In$_{2}$Pt$_{8}$CeLa (P-4m2, No. 115) by MACE-MPA-0 (machine-learned potential) → energy of mixing from CePt4In and LaPt4In in the F-43m structure 1.314 meV/atom